Calculated properties

formula; space group; system; method; remark; result
monoclinic RbH2PO4·H2O; P21/c, No. 14; p-type conduction; HSE06 + spin-orbit coupling; The holes are so heavy that they may hop rather than move in bands, which the calculation assumes; maximum power factor divided by relaxation time at room temperature 2.6 ×10¹⁰ W/(m K² s)
monoclinic WAl4; Cm, No. 8; -; r2SCAN meta-GGA; -; average Bader charge of Al 1.20 e
monoclinic aluminum niobate; C2/m, No. 12; Nb self-interstitial; r2SCAN with HSE06 band edges; -; zero-phonon line energy E_ZPL for capture of an electron by the defect with charge +4 2.48 eV
tetragonal TiCr2Ni9; P4/mmm, No. 123; -; r2SCAN + spin-orbit coupling; -; "magnetocrystalline anisotropy K -0.16 MJ/m³; magnetic anisotropy energy (MAE) -0.065 meV per magnetic atom"
tetragonal Fr2CuF8; I4/mmm, No. 139; -; r2SCAN meta-GGA; -; calculated energy band gap 0.66 eV
Zr3NiIr2InGa2; Amm2; -; r2SCAN meta-GGA; -; "magnitude of CQ(Ir) 825 MHz; highest-frequency Ir NQR line 414 MHz"
monoclinic Ca2LaNbO6; Pc, No. 7; Ca-site Li, 2a site at x = 0.23, y = 0.25, z = 0.75, growth conditions giving the lowest defect formation energy; r2SCAN with HSE06 band edges; -; midgap formation energy 0.15 eV
orthorhombic BaMnO2Se; Cmcm, No. 63; -; r2SCAN + spin-orbit coupling; -; "orbital magnetic moment of manganese with spins along [0 1 −0.44] -0.015 μ_B; orbital magnetic moment of oxygen with spins along [0 1 −0.44] 0.003 μ_B; orbital magnetic moment of selenium with spins along [0 1 −0.44] 0.001 μ_B"
shcherbinaite (vanadium pentoxide); -; O-site C, 4e Wyckoff site, (x, y, z) = (0.25, 0.57, 1.0); r2SCAN+rVV10 with HSE06 band edges; -; "E(4+/2+) - E_VBM 2.40 eV; E_CBM - E(4+/2+) 0.86 eV"
monoclinic ordered Ga0.75Al0.25N; Cm, No. 8; -; r2SCAN meta-GGA; -; "Ga root mean square displacement (1D RMSD) at 298 K 0.057 Å; Al root mean square displacement (1D RMSD) at 298 K 0.057 Å; N root mean square displacement (1D RMSD) at 298 K 0.060 Å"
monoclinic La2IrZn3; Cm, No. 8; -; r2SCAN meta-GGA; -; "Vzz(Ir) 27.3 ×10²¹ V/m²; Ir quadrupolar asymmetry parameter ηQ 0.73; magnitude of CQ(Ir) 539 MHz; highest-frequency Ir NQR line 292 MHz"
Fe2Pd8Zn; C2/m; -; r2SCAN + spin-orbit coupling; -; "m_orb(Fe) for M ∥ b 0.056 μ_B; orbital magnetic moment of iron with spins along [−0.39 0 1] 0.061 μ_B"
orthorhombic CaTiO3; Pnma; interstitial O; r2SCAN with HSE06 band edges; By its imaginary polar vibration the perfect crystal would distort at 0 K, and these numbers are for the undistorted form; "zero-phonon line energy E_ZPL for capture of an electron by the defect with charge +1 2.90 eV; E_rel (e⁻ capture at q = +1) 1.02 eV; ⟨ħω⟩ (e⁻ capture, initial q = +1) 64 meV; lower bound to the Huang-Rhys S factor for electron capture at a centre in charge state +1 15.8; classical activation energy for non-radiative electron capture by a centre of charge +1 0.87 eV; free-to-bound emission peak (radiative electron capture, initial q = +1) 1.89 eV"
KSbB2O6; Cc; at 300 K; r2SCAN meta-GGA; -; "intragrain lattice thermal conductivity along a for a grain size of 100 nm 1.9 W/m-K; b-axis lattice thermal conductivity of a single 100 nm grain 1.9 W/m-K; κL ∥ c (within one 100 nm grain) 3.1 W/m-K"
orthorhombic BaSr2Ga2; Cmc21, No. 36; -; r2SCAN+rVV10; -; resistivity × MFP, worst axis 268 ×10⁻¹⁶ Ω m²
monoclinic CaTa2O(P4O13)(P2O7); C2/m, No. 12; Ca-site La, growth conditions most conducive to defect formation; r2SCAN with HSE06 band edges; further charges may be stable; midgap formation energy -0.64 eV